DFT results

| Compound | Symmetry | System | Functional | Remark | Result | observed |
|---|---|---|---|---|---|---|
| BaO | P63/mmc | - | LDA | - | frequency of the lowest Γ-point optical mode (negative values denote imaginary frequencies) 70.63 cm^-1; mean electronic dielectric constant ε∞ 3.769; orientationally averaged refractive index in the long-wavelength limit 1.941; double refraction (ne − no) -0.011 | BaO (Fm-3m): electronic permittivity 3.9 (square of refractive index); BaO (cubic, Fm-3m): refractive index 1.9841 (single crystal, at 589 nm, 298 K) |
| BaSrPd2P2 | #164 | - | PET-OMat-S (machine-learned potential) | - | compression modulus 68 GPa | - |
| TaTiVN3 | #174 | - | r2SCAN | - | density of states within about 0.2 eV of the Fermi energy 0.241 states/eV per atom; free-carrier plasma energy averaged over all directions 3.177 eV; ab-plane unscreened plasma frequency 2.694 eV; free-carrier plasma energy in the c direction 3.970 eV; (ρλ)_avg over directions 21.73 10⁻¹⁶ Ω m²; resistivity–mean free path product in the basal plane 28.95 10⁻¹⁶ Ω m² | - |
| CaMo2O4 | #141 | +2.4% uniaxial strain along [100] | LAK | - | maximum local spin moment 2.257 μ_B | - |
| B2NP | #26 | +2.4% biaxial strain in the (001) plane | r2SCAN | - | V/N 9.1 Å3/atom | - |
| Li2AcInSe3S | Cm | - | SCAN0 | - | V/N 24.1 Å3/atom | - |
| lead thiosilicate | #11 | - | PBEsol | - | frequency of the lowest Γ-point optical mode (negative values denote imaginary frequencies) -61.24 cm^-1; mean electronic dielectric constant ε∞ 9.128; orientationally averaged refractive index in the long-wavelength limit 3.021 | - |
| RhPdZnAl | P4mm | at 12 GPa | r2SCAN | - | dilatation ΔV/V -5.537 % | - |
| Zr2VZn | #123 | - | optB88-vdW | doubtful: it includes the strain energy of another functional's geometry | ΔEf -0.07 eV/atom | - |
| Rh2CuGe | #123 | - | r2SCAN+rVV10 | - | density of states within about 0.2 eV of the Fermi energy 0.622 states/eV per atom; average band velocity magnitude at EF 2.952 10⁵ m/s | - |
| Cd3HgSe3Te | Cm | - | Stillinger-Weber (force field) | - | V/N 29.2 Å3/atom | - |
| Cd4Hg2S3Se3 | #8 | - | SCAN | - | calculated electronic band gap 0.49 eV | - |
| YZrSn | P4/nmm | - | HSE06 | - | ΔEf -0.73 eV/atom | - |
| Mg6NbV2Pb3 | #12 | - | vdW-DF-C09 | - | calculated electronic band gap 0.00 eV | - |
| VGa | Cmmm | - | r2SCAN | - | V/N 13.7 Å3/atom | - |
| RbCdIrBr4Cl2 | #5 | +3.6% biaxial strain in the (100) plane, other dimensions held | r2SCAN | without LO-TO splitting | highest Γ-point phonon frequency 303 cm^-1 | - |